At the GGA-PBEsol level, Lu-substituted polar orthorhombic HfO2 with Lu on 6.25% of cation sites and 1.56% of the O sites vacant to compensate it ((001) layer under equibiaxial strain of -2%, one Hf30Lu2O63 special quasi-random cell, domain-wall-free switching with interchange of spacer and polar sublayers) (remark: the same calculation in r2SCAN+rVV10 missed its lab check; real films switch at far lower fields) shows an intrinsic coercive field from the maximum slope of the switching path, forward of 14.2 MV/cm and an Ec (intrinsic, max. path slope, backward) of 12.4 MV/cm.
At the r²SCAN+rVV10 level, the polar Pca2₁ phase of HfO2 with 6.25 cat.% Y and 6.25 cat.% Nb ((001) thin film, in-plane biaxial strain 0%, one Hf28Y2Nb2O64 quasirandom supercell, homogeneous ferroelectric switching with the path passing through the tetragonal polymorph) (remark: this method missed its lab check; real films switch at far lower fields) shows an intrinsic coercive field from the maximum slope of the switching path, forward of 14.9 MV/cm and an Ec (intrinsic, max. path slope, backward) of 16.0 MV/cm.
According to DFT-LDA, calcium-doped wurtzite Zn0.67Mg0.33O (4.17% of cation sites) (σ = 0, Zn30Mg16Ca2O48 SQS (one configuration), homogeneous P reversal, wurtzite → h-BN-like → inverted wurtzite) (remark: the same calculation in r2SCAN+rVV10 missed its lab check; real films switch at far lower fields) has an intrinsic coercive field from the maximum slope of the switching path, forward of 11.2 MV/cm and an Ec (intrinsic, max. path slope, backward) of 11.3 MV/cm.
At the GGA-PBEsol level, the polar Pca2₁ phase of ZrO2 with 9.38 cat.% La and 9.38 cat.% V (stress-free, one Zr26La3V3O64 SQS, homogeneous ferroelectric reversal, oxygen shifting across the cation planes via the Pbcm phase) (remark: the same calculation in r2SCAN+rVV10 missed its lab check; the polar phase is strongly distorted; real films switch at far lower fields) shows an intrinsic coercive field from the maximum slope of the switching path, forward of 20.0 MV/cm and an Ec (intrinsic, max. path slope, backward) of 13.1 MV/cm.
According to DFT-LDA, Pca2₁ Hf0.5Zr0.5O2 with 12.5% Ti on the cation sites ((001)-oriented film at 0% epitaxial strain, biaxial, one Hf14Zr14Ti4O64 special quasirandom structure, uniform switching through the Pbcm phase, oxygen ions passing through the cation planes) (remark: the same calculation in r2SCAN+rVV10 missed its lab check; real films switch at far lower fields) has an intrinsic coercive field from the maximum slope of the switching path, forward of 14.7 MV/cm and an Ec (intrinsic, max. path slope, backward) of 14.8 MV/cm.
According to GGA-PBEsol, ferroelectric orthorhombic Hf0.5Zr0.5O2 (space group Pca21) with 1.56% of the anion sites occupied by N and 1.56% by F (cell relaxed to zero stress, single Hf16Zr16O62NF SQS, all units switched together via the tetragonal structure) (remark: the same calculation in r2SCAN+rVV10 missed its lab check; real films switch at far lower fields) has an intrinsic coercive field from the maximum slope of the switching path, forward of 14.5 MV/cm and an Ec (intrinsic, max. path slope, backward) of 13.8 MV/cm.
According to GGA-PBEsol, O-deficient orthorhombic Pca2_1 Hf0.5Zr0.5O2 with uncompensated vacancies on 1.56% of the O sites ((001)-oriented film at +2% epitaxial strain, biaxial, one Hf16Zr16O63 special quasirandom structure, uniform switching through the Pbcm phase, oxygen ions passing through the cation planes) (remark: the same calculation in r2SCAN+rVV10 missed its lab check; real films switch at far lower fields) has an intrinsic coercive field from the maximum slope of the switching path, forward of 14.3 MV/cm and an Ec (intrinsic, max. path slope, backward) of 14.5 MV/cm.
At the GGA-PBEsol level, polar orthorhombic (Pca21) ZrO2 with Ce on 6.25% of the cation sites ((001) film at +2% biaxial strain, one quasi-random Zr30Ce2O64 cell, uniform polarization reversal with oxygen crossing the cation planes, through Pbcm) (remark: the same calculation in r2SCAN+rVV10 missed its lab check; real films switch at far lower fields) shows an intrinsic coercive field from the maximum slope of the switching path, forward of 13.7 MV/cm and an Ec (intrinsic, max. path slope, backward) of 13.6 MV/cm.
According to r²SCAN+rVV10, polar orthorhombic (Pca21) Hf0.5Zr0.5O2 with N on 3.12% of the anion sites and compensating vacancies on 1.56% of the O sites ((001) film at -2% biaxial strain, one quasi-random Hf16Zr16O61N2 cell, uniform polarization reversal with oxygen crossing the cation planes, through Pbcm) (remark: this method missed its lab check; real films switch at far lower fields) has an intrinsic coercive field from the maximum slope of the switching path, forward of 19.5 MV/cm and an Ec (intrinsic, max. path slope, backward) of 18.5 MV/cm.
At the r²SCAN+rVV10 level, wurtzite ZnO with Ca on 8.33% of the cation sites ((0001) film at +1% biaxial strain, one quasi-random Zn44Ca4O48 cell, uniform polarization reversal through the layered hexagonal structure) (remark: this method missed its lab check; real films switch at far lower fields) shows an intrinsic coercive field from the maximum slope of the switching path, forward of 21.4 MV/cm and an Ec (intrinsic, max. path slope, backward) of 21.3 MV/cm.
At the DFT-LDA level, Tb-substituted polar orthorhombic ZrO2 with Tb on 6.25% of cation sites and 1.56% of the O sites vacant to compensate it (all stresses relaxed to zero, one SQS model Zr30Tb2O63, homogeneous (not domain-wall) switching with polar and spacer layers swapped) (remark: the same calculation in r2SCAN+rVV10 missed its lab check; real films switch at far lower fields) shows an intrinsic coercive field from the maximum slope of the switching path, forward of 8.3 MV/cm and an Ec (intrinsic, max. path slope, backward) of 7.0 MV/cm.
At the r2SCAN meta-GGA level, Ca-substituted polar orthorhombic HfO2 with Ca on 6.25% of cation sites and 3.12% of the O sites vacant to compensate it ((001) thin film, in-plane biaxial strain -2%, one Hf30Ca2O62 quasirandom supercell, homogeneous ferroelectric switching with the path passing through the tetragonal polymorph) (remark: the same calculation in r2SCAN+rVV10 missed its lab check; real films switch at far lower fields) shows an intrinsic coercive field from the maximum slope of the switching path, forward of 12.3 MV/cm and an Ec (intrinsic, max. path slope, backward) of 5.1 MV/cm.
According to GGA-PBEsol, yttrium-doped wurtzite AlN (33.3% of cation sites) ((0001) epitaxial film, biaxial strain of 0%, alloy modelled by one Al32Y16N48 SQS, spatially uniform P reversal passing through hexagonal BN-like layers) (remark: the same calculation in r2SCAN+rVV10 missed its lab check; real films switch at far lower fields) has an intrinsic coercive field from the maximum slope of the switching path, forward of 26.8 MV/cm and an Ec (intrinsic, max. path slope, backward) of 27.1 MV/cm.
At the DFT-LDA level, La,H-codoped polar orthorhombic Hf0.5Zr0.5O2 (Pca2₁) with La on 3.12% of cation sites and H on 1.56% of anion sites (cell relaxed to zero stress, single Zr16Hf15LaO63H SQS, all units switched together via the tetragonal structure) (remark: the same calculation in r2SCAN+rVV10 missed its lab check; real films switch at far lower fields) shows an intrinsic coercive field from the maximum slope of the switching path, forward of 12.7 MV/cm and an Ec (intrinsic, max. path slope, backward) of 12.3 MV/cm.
According to r2SCAN meta-GGA, strontium- and germanium-codoped wurtzite GaN, with 8.33% and 8.33% of cation sites occupied, respectively (σ = 0, Ga40Sr4Ge4N48 SQS (one configuration), homogeneous P reversal, wurtzite → h-BN-like → inverted wurtzite) (remark: the same calculation in r2SCAN+rVV10 missed its lab check; real films switch at far lower fields) has an intrinsic coercive field from the maximum slope of the switching path, forward of 44.3 MV/cm and an Ec (intrinsic, max. path slope, backward) of 44.9 MV/cm.
According to r2SCAN meta-GGA, beryllium- and hafnium-codoped wurtzite GaN, with 4.17% and 4.17% of cation sites occupied, respectively (σ = 0, Ga44Be2Hf2N48 SQS (one configuration), homogeneous P reversal, wurtzite → h-BN-like → inverted wurtzite) (remark: the same calculation in r2SCAN+rVV10 missed its lab check; real films switch at far lower fields) has an intrinsic coercive field from the maximum slope of the switching path, forward of 33.4 MV/cm and an Ec (intrinsic, max. path slope, backward) of 33.4 MV/cm.
At the r²SCAN+rVV10 level, Ba-substituted polar orthorhombic Hf0.5Zr0.5O2 with Ba on 3.12% of cation sites and 1.56% of the O sites vacant to compensate it ((111)-oriented film at +2% epitaxial strain, biaxial, one Zr16Hf15BaO63 special quasirandom structure, uniform switching through the Pbcm phase, oxygen ions passing through the cation planes) (remark: this method missed its lab check; real films switch at far lower fields) shows an intrinsic coercive field from the maximum slope of the switching path, forward of 16.4 MV/cm and an Ec (intrinsic, max. path slope, backward) of 15.3 MV/cm.
According to DFT-LDA, zinc- and titanium-codoped wurtzite AlN, with 16.7% and 16.7% of cation sites occupied, respectively ((0001) epitaxial film, biaxial strain of +1%, alloy modelled by one Al32Zn8Ti8N48 SQS, spatially uniform P reversal passing through hexagonal BN-like layers) (remark: the same calculation in r2SCAN+rVV10 missed its lab check; real films switch at far lower fields) has an intrinsic coercive field from the maximum slope of the switching path, forward of 21.9 MV/cm and an Ec (intrinsic, max. path slope, backward) of 21.2 MV/cm.
According to GGA-PBEsol, V,N-codoped polar orthorhombic ZrO2 (Pca2₁) with V on 6.25% of cation sites and N on 3.12% of anion sites (stress-free, one Zr30V2O62N2 SQS, homogeneous ferroelectric reversal, oxygen shifting across the cation planes via the Pbcm phase) (remark: the same calculation in r2SCAN+rVV10 missed its lab check; real films switch at far lower fields) has an intrinsic coercive field from the maximum slope of the switching path, forward of 13.6 MV/cm and an Ec (intrinsic, max. path slope, backward) of 13.5 MV/cm.
At the GGA-PBEsol level, Pca2₁ Hf0.5Zr0.5O2 with 12.5% Ce on the cation sites ((001) layer under equibiaxial strain of -2%, one Hf14Zr14Ce4O64 special quasi-random cell, domain-wall-free switching with interchange of spacer and polar sublayers) (remark: the same calculation in r2SCAN+rVV10 missed its lab check; real films switch at far lower fields) shows an intrinsic coercive field from the maximum slope of the switching path, forward of 9.5 MV/cm and an Ec (intrinsic, max. path slope, backward) of 7.8 MV/cm.